crystal, symmetry, functional, result
monoclinic ordered In0.5Ga0.5Te, No. 12, r2SCAN meta-GGA, computed E_g (direct) 0.80 eV
hexagonal KLi2AlF6, No. 186, r2SCAN meta-GGA, mass per unit volume 2.59 g/cm³; decomposition energy ΔE_d (compound minus competing phases) 48 meV per atom; cohesion energy 4.72 eV/atom
(311) C15 ThOs2 surface, -, r2SCAN meta-GGA, surface energy γ 2.11 J/m^2
cubic Mn4Ir7Ge6, No. 229, r2SCAN meta-GGA, V/N 15.3 Å^3/atom
cubic Ba2NiCrO6, No. 225, r2SCAN+U, highest magnetic moment on any atom 1.70 μB; J_s 0.00 T; ferromagnetic stabilization energy relative to the lowest competing magnetic order -24 meV per magnetic atom
tetragonal KVO2, No. 122, GGA-PBEsol, mass per unit volume 3.33 g/cm³; D(E_F) 0.28 per eV per atom
monoclinic In2SnTe4, No. 15, r2SCAN+rVV10, net magnetic moment μ 0.00 Bohr magnetons per atom
monoclinic CaFeVO5, No. 15, r2SCAN meta-GGA, computed band gap E_g 1.03 eV
cubic MgNi3H4, No. 221, r2SCAN meta-GGA, net magnetic moment μ 0.00 Bohr magnetons per atom
MnFeCrTcO6, R3, r2SCAN+U, formation energy from the elements -1.93 eV/atom
cubic La4Ni3, No. 220, GGA-PBEsol, net magnetic moment μ 0.00 Bohr magnetons per atom
cubic KCaP, No. 216, r2SCAN meta-GGA, formation energy from the elements -0.79 eV/atom